First-principles data

| formula | symmetry | system | functional | result |
|---|---|---|---|---|
| ZnMn₃O₇·3H₂O | R-3 | - | HSE06 | calculated band gap energy Eg of the free-standing monolayer 3.68 eV |
| CsSb₂F₇ | C2/c | (010) facet, top layer 2 F, then F | r2SCAN | specific surface energy 0.1 J/m² |